{"formula": "Nb5Ni", "sg": "Cmmm, No. 65", "case": "+2% (001) biaxial strain", "xc": "r2SCAN", "remark": "without LO-TO splitting", "maximum zone-center phonon frequency (no LO-TO splitting) [cm-1]": 244}
{"formula": "IrNb6Rh", "sg": "Pm-3, No. 200", "xc": "vdW-DF2", "remark": "doubtful: it includes the strain energy of another functional's geometry", "ΔE_mix vs. Pm-3n Nb3Rh and Pm-3n Nb3Ir [meV per atom]": 0.391}